{"formula": "Y2Pt2Ag", "sg": "Immm", "xc": "r²SCAN+rVV10", "electronic DOS in a window of about ±0.2 eV centered on the Fermi energy [states/eV per atom]": 0.489}
{"formula": "tetragonal EuC2", "sg": "#139", "case": "+3% biaxial strain in the (001) plane", "xc": "PBEsol+U", "remark": "doubtful: the result may owe much to the strain of another method's geometry", "electronic DOS in a window of about ±0.2 eV centered on the Fermi energy [states/eV per atom]": 0.591, "mean carrier speed at the Fermi energy [10⁵ m/s]": 1.573, "electron spin polarization in an energy window around E_F [%]": 86.78, "maximum atom-resolved spin moment [μ_B]": 6.599}
{"formula": "trigonal Ca2AuZn6", "sg": "#164", "xc": "r2SCAN", "remark": "doubtful", "electronic DOS in a window of about ±0.2 eV centered on the Fermi energy [states/eV per atom]": 0.420}
{"formula": "HfTiCN", "sg": "R3m", "case": "at 7.5 GPa", "xc": "LDA", "electronic DOS in a window of about ±0.2 eV centered on the Fermi energy [states/eV per atom]": 0.284, "mean carrier speed at the Fermi energy [10⁵ m/s]": 6.966}